compound & space group & system & lab value & theory & remark & result \\
\hline
Ni interstitial in a-MgAl2O4 & - & charge 0 e, most stable site in each amorphous cell, cell-averaged & - & DFT (r2SCAN) & a learned potential made the glass & Bader charge of Ni -0.04 e; net spin moment 0.0 μB \\
non-crystalline In–Ga–Zn oxide with [In]:[Ga]:[Zn] = 5:1:3 & - & Zn atom (bonded to 3 O and 1 H; to 4 O without the defect; 1.73 Å from the defect) at an O vacancy holding two H (charge 0; as two H on metals; the missing O was bonded to 2 In and 2 Zn; nearest metals In at 2.1 Å, Zn at 2.3 Å, In at 2.4 Å, Zn at 2.6 Å and Zn at 3.7 Å) & - & DFT (r2SCAN) & not checked against measurements; a learned potential made the glass; with the core hole its sign may differ & initial-state Zn 1s binding-energy shift (relative to its element's mean in the defect-free film) 0.61 eV; initial-state Zn 1s binding-energy shift (relative to the same atom without the defect) 0.27 eV \\
the reactant complex of the gas-phase abstraction Mo(PhMe)2 + CH3 → Mo(cyclo[C(CH2)CHCHCHCHCH])(PhMe) + CH4 & - & doublet & - & ωB97X-D3(BJ) & - & entropy at 298 K and 1 bar relative to the separated reactants -97.4 J/(mol K); total Hirshfeld charge on the first reactant's atoms 0.00 e; net spin population on the first reactant's atoms 0.02 \\
bare C54-TiSi2(001) & - & surface Ti atom (bonded to 8 Si, and to Cl of the adsorbate; 0.1 Å above the adsorbate-free surface's top heavy atom; one of 2 alike) beside reacted PCl3 (split into P (on Si and Ti) and 3 × Cl (on Ti)), coverage 0.64 per nm² & - & r²SCAN ΔSCF on r²SCAN+rVV10 geometries & its lab check passed, but had no case like this; the thin slab distorts; the surface is metastable, as it has a lower form; its calibration, in a metal, may not carry over; other products may be lower & core-level Ti 2p3/2 binding energy (from the Fermi level, calibrated to one measured line) 454.24 eV \\
the gas-phase dissociative electron attachment e⁻ + SbH(tBu)2 → SbH(tBu) + tBu⁻ & - & - & - & B2GP-PLYP-D3(BJ)//ωB97X-D3(BJ) & not checked against measurements & thermochemical threshold energy at 0 K 2.16 eV \\
a 6-atom Zn cluster on bare rutile TiO2(110) & - & lowest form found, unreacted with the surface & - & r²SCAN+rVV10 & this method missed its lab check; depends on the slab's thickness; the flat form isn't level & binding energy per atom against isolated adatoms (positive if bound) 0.69 eV; energy to detach one atom as an isolated adatom 0.94 eV; energy per atom relative to the bulk metal 0.60 eV; binding energy per atom against free atoms (positive if bound) 1.08 eV; energy to split into adsorbed clusters of 4 and 2 atoms 0.27 eV; energy to split into adsorbed clusters of 3 and 3 atoms -0.16 eV \\
cubic GaAs & - & Si-on-As substitution complexed with a vacancy on the As sublattice (SiAs–VAs), Q = +1, S = 1/2, point group ~Cs & - & DD-PBE0 on HSE06 geometries & this charge is never the stable one & net spin on all the As atoms 0.25 electrons; net spin on all the Ga atoms 0.74 electrons; net spin on all the Si atoms 0.00 electrons \\
4H-SiC & P63mc & Mg on Si's site next to Si on C's site, 4H polytype, charge +1, spin 1/2, on the hexagonal site of Si and the quasi-cubic site of C, about Cs symmetry, nucleus: C with 4 Si at 1.86 to 1.90 Å, 3.44 Å from the atom with the most spin, mean of 2 alike & - & r²SCAN on HSE06 geometries & this charge is never the stable one & net spin on the atom (in its Voronoi cell) 0.021 electrons \\
substitutional Ga on an As site near the Al2O3/GaAs(001) interface with As-terminated GaAs & - & 6.5 Å into the GaAs from interface 2, the lower As-terminated (001) face of GaAs against Al2O3, at a site bonded to 4 Ga & - & hybrid DFT (HSE06) & one site in one model & net spin moment (charge state -1) 1 μB; length of the Ga atom's shortest bond, to Ga (charge state -1) 2.391 Å; intrinsic atomic orbital (IAO) charge of the Ga atom (charge state -1) -0.27 e; largest Hirshfeld spin of one atom, on Ga (charge state -1) 0.22 μB \\
alpha-GaN & - & Al-on-Ga substitution complexed with a Mn-on-Ga substitution (AlGa–MnGa), charge +1, spin 3/2, about C1 symmetry, nucleus: Ga with 4 N at 1.93 to 2.00 Å, 3.19 Å from the atom with the most spin & - & hybrid DFT (HSE06) & - & quadrupole coupling eQVzz/h of ⁶⁹Ga 16.7 MHz; field-gradient asymmetry η 0.37; net spin on the atom (in its Voronoi cell) 0.009 electrons; net s spin on the atom (in its PAW sphere) 0.004 electrons; net p spin on the atom (in its PAW sphere) 0.007 electrons \\
zincblende ZnSe & - & As-on-Se substitution (AsSe), lowest formation energy configuration for each q & ZnSe (F-43m): defect level above the valence band = 110 meV (for As, acceptor) & DD-r²SCAN & not checked against measurements & transition level above valence band (0/-1) 0.71 eV; pressure coefficient of the transition level's height above the valence band (0/-1) -10 meV/GPa; pressure coefficient of the transition level's depth below the conduction band (0/-1) 80 meV/GPa \\
Ru_3 on α-cristobalite SiO2(101) with 4.9 Cl/nm² & - & lowest in energy among the heaped or upright isomers & - & r²SCAN+rVV10 & - & shortest Ru-Ru distance within the cluster 2.35 Å; shortest distance to a surface Cl atom 2.56 Å; net Bader charge on the cluster 0.06 e; net Hirshfeld spin moment on the cluster 7.8 μB; adhesion energy against the free cluster frozen in this shape (positive if bound) 1.06 eV \\
non-crystalline In–Ga–Zn oxide with [In]:[Ga]:[Zn] = 4:1:1 & - & O atom (bonded to 4 In and 1 Zn at 2.08 to 2.53 Å), defect-free, melt-quenched sample 5 & - & r²SCAN with semicore states & such values missed their lab check; a learned potential made the glass & quadrupole coupling C_Q of ¹⁷O -0.95 MHz \\
α-AlF3(01-12), six-coordinated site & - & reaction Al* + NMe3(g) → Al(NMe3)* at a top Al atom (originally bonded to 6 F), 1.92 nm² surface cell & - & rev-vdW-DF2//r²SCAN+rVV10 & not checked against measurements; a state may be metastable & reaction energy of the ligand's uptake -1.48 eV \\
monoclinic HfO2 & - & Nb-on-Hf substitution complexed with a Si-on-Hf substitution (NbHf–SiHf), M_tot = 1 μ_B at q = 0, M_tot = 2 μ_B at q = -1, metastable state at q = 0 & - & hybrid DFT (HSE06) & such values missed their lab check & relaxation energy (charge 0, from the geometry of charge -1) 0.90 eV; Huang Rhys factor (charge 0, from the geometry of charge -1) 16; effective phonon energy (charge 0, along the 0/-1 configuration coordinate) 49 meV; relaxation energy (charge -1, from the geometry of charge 0) 0.87 eV; Huang Rhys factor (charge -1, from the geometry of charge 0) 16; effective phonon energy (charge -1, along the 0/-1 configuration coordinate) 47 meV \\
m-HfO2(-111) fluorinated to 18.3 F per nm² & - & reaction Hf* + 4 F* + 3 HNMe2(g) → Hf vacancy + HfF(NMe2)3(g) + 3 HF(g) at a top Hf atom (originally bonded to 6 F; already out on the surface, 6.3 Å from its lattice site), restructured surface, 1.31 nm² supercell & - & r²SCAN+rVV10 & this method missed its lab check on which materials etch; the last uptake includes an O atom's return to its site; the surface has many rebuilt forms, and lower ones may exist; the surface is metastable, as it has a lower form & overall reaction energy per atom removed 6.04 eV \\
As2Se3 in the amorphous state & - & one CH4 molecule, guest in the most stable position of one cell, its centre 2.97 Å from the nearest atom of the empty glass, nearest guest–host pair H–Se at 2.78 Å & - & r²SCAN on r²SCAN+rVV10 geometries & not checked against measurements; a learned potential made the glass & solution energy (from the free gas, negative if bound) 0.17 eV \\
Ru & P63/mmc & cleavage through a sheet of Ta on Ru sites in the (0001) plane, 7.9 Ta per nm² or 1 per 2 primitive cells of the plane, neutral cell, cut between atomic planes 2.13 Å apart & - & r²SCAN+rVV10 on r²SCAN geometries & not checked against measurements & relaxed work of separation (both faces together) 6.38 J/m² \\
HfO2/SiO2 on strained Si0.75Ge0.25(001) with the in-plane lattice constant of Si & - & Si atom (bonded to 1 O at 1.61 Å, 1 Cl at 2.06 Å and 2 Ge at 2.36 Å; bonded to the added Cl; 0.4 Å into the Si0.75Ge0.25 from the Si0.75Ge0.25/SiO2 interface at the channel's lower face) at a Si dangling bond (backed by two Ge and one O) with added Cl (charge 0; 0.5 Å into the amorphous SiO2 from the Si0.75Ge0.25/SiO2 interface at the channel's lower face) in a stack & - & r²SCAN ΔSCF on HSE06 geometries & atoms' shifts narrowly missed their lab check; one small model of the interface; the alloy is an ordered stand-in; the frozen core made Si's shifts 12% too large in test molecules & core-level Si 2p binding-energy shift (relative to the same atom without the defect) 0.67 eV \\
bare (111)-oriented aluminum surface & - & ordered monolayer of the sulfonic acid C4H10O3S (R-SO3H → RSO3* + ½ H2, R = butyl), 2-molecule cell, 4.15 molecules/nm² & - & BEEF-vdW on rev-vdW-DF2 geometries & not checked against measurements; a thicker slab binds a little more weakly & reaction energy per molecule (from the uncoated surface and the gas, negative if favourable) -2.21 eV \\
a Si vacancy with added H near the interface of Si4O5N2 on Si(001) & - & 1.0 Å into the Si from interface 1 & - & DFT (r2SCAN) & one site in one model; the passivant doesn't stay bonded at the defect; the defect moves or rebonds away from this site; not checked against measurements & binding energy (positive if bound) relative to a free H atom (charge +1 before and after) 3.51 eV; binding energy (positive if bound) relative to a free H atom (Fermi level at the VBM of Si) 3.51 eV; binding energy (positive if bound) relative to a free H atom (Fermi level at mid-gap of Si) 3.30 eV \\
TaN & P-6m2 & free-standing 2.94 nm thick (11-20) film, 20 atomic layers & - & DFT (r2SCAN) & not checked against measurements; magnetic here, unlike the bulk, perhaps spuriously & excess energy over the bulk crystal (0 K) 0.154 eV/atom; excess energy per nominal surface area (0 K) 3.37 J/m² \\
amorphous In-Ga-Zn oxide (In:Ga:Zn = 1:2:1) & - & Ga atom (bonded to 4 O; 3.16 Å from the defect) at an O vacancy holding two H (charge +2; as one H on metal and a hydroxyl; the missing O was bonded to 2 Ga and 1 Zn; nearest metals Ga at 1.6 Å, Zn at 2.7 Å, Ga at 2.8 Å, Ga at 2.8 Å and Ga at 3.1 Å) & - & HSE06 on r²SCAN geometries & such values missed their lab check; a learned potential made the glass & quadrupole coupling C_Q of ⁷¹Ga 23.3 MHz \\
non-crystalline In–Ga–Zn oxide with [In]:[Ga]:[Zn] = 1:3:6 & - & O atom (bonded to 1 In, 1 Ga and 1 Zn; 3.98 Å from the defect) at an O vacancy with one H 2.3 Å away (charge -1; as H on metal; the missing O was bonded to 1 Ga and 3 Zn; the metals nearest to the vacant site are Ga at 1.5 Å, Zn at 1.7 Å, Zn at 1.7 Å, Zn at 2.6 Å and In at 3.4 Å) & - & HSE06 on r²SCAN geometries & such values missed their lab check; a learned potential made the glass; metals trap two of the electrons, and in HSE06 such forms are almost never as stable as charge +1 & quadrupole coupling C_Q of ¹⁷O 3.95 MHz \\
product complex for the gas-phase abstraction reaction Zn(CH3)2 + NH2 → Zn(CH2)(CH3) + NH3 & - & spin-1/2 state & - & ωB97X-D3(BJ) & - & C-H distance (bond that the reaction breaks) 3.20 Å; C-H Mayer bond order (bond that the reaction breaks) 0.00; N-H distance (bond that the reaction forms) 1.01 Å; N-H Mayer bond order (bond that the reaction forms) 0.98 \\
Ru interstitial in a-Sc2O3 & - & total charge +2, sample mean over the set of cells & - & DFT (r2SCAN) & a learned potential made the glass & Bader charge of Ru (at the start of migration) 1.02 e; net spin moment (at the start of migration) 1 μB; distance from Ru to its nearest atom (at the start of migration) 2.01 Å; strain energy of the glass (at the start of migration) 2.63 eV \\
additional titanium atom in an amorphous Si-rich SiN:H matrix with 13 atomic percent hydrogen & - & charge +1 e, most stable site in each amorphous cell, cell-averaged & - & DFT (r2SCAN) & this method missed its lab check; the glass is a bond-switching model & distance from Ti to its nearest atom 1.85 Å \\
perovskite SrZrO3 with 1 Ga for Zr and 1 interstitial H in 8 formula units & - & lowest arrangement found, stress-free, space group P1, pseudocubic axes a ≤ b ≤ c & - & PBEsol on r²SCAN+rVV10 geometries & this method missed its lab check & optical permittivity along a 4.61; optical permittivity along b 4.60; optical permittivity along c 4.54 \\
cubic BN & - & O-on-N substitution complexed with a Si-on-B substitution (ON–SiB), charge +1, spin 1/2, about Cs symmetry, nucleus: Si with 1 O at 1.66 Å and 3 N at 1.69 to 1.75 Å, part of the defect, 2.54 Å from the atom with the most spin & - & r²SCAN on HSE06 geometries & this charge is never the stable one; the isotropic part lacks core polarization & isotropic ²⁹Si hyperfine coupling a -127 MHz; axial ²⁹Si hyperfine coupling b (A∥ = a + 2b) -19.4 MHz \\
titanium aluminum nitride TiAlN2 & I41/amd & I at a vacancy trap on the Ti sublattice, I next to 6 N and 3 Ti, one Al atom moved from its own site to a site of Ti, including the vacancy's formation, I taken from I2 gas, removed Ti referred to the pure element & - & r²SCAN+rVV10 on rescaled r²SCAN geometries & not checked against measurements & solution energy (without zero-point energy) 12.47 eV; solution energy (with zero-point energy from r2SCAN) 12.50 eV \\
second transition state in the aqueous cleavage of the Si-O bond of Si(OH)3-OSi(CH3)3 (a cluster model of a silylated oxide or low-k film) by F⁻ & - & 3 further explicit waters, etchant at 1 mol/L, associative path; at this point: Si-O breaks & - & B3LYP-D4/C-PCM & - & Si-O distance (bond to the leaving group) 2.494 Å; magnitude of the imaginary frequency 76 cm-1 \\
gas-phase dissociation ZrCl4(NCMe) → ZrCl3(NCMe) + Cl & - & NCMe: acetonitrile & - & CCSD(T)//ωB97X-D3(BJ) & not checked against measurements & bond dissociation energy at 0 K 4.56 eV \\